Simulation summary

The point defect Te_C in 4H-SiC (P63mc, #186) (4H structure, k site of the C sublattice, charge-neutral defect) was studied in HSE06 (partly with r2SCAN force constants) + T-matrix (remark: not checked against measurements; from a small supercell, whose images affect the defect strongly), where its lowest resonant phonon-scattering frequency, sharp or broad, from the scattering phase shifts equals 3.9 THz.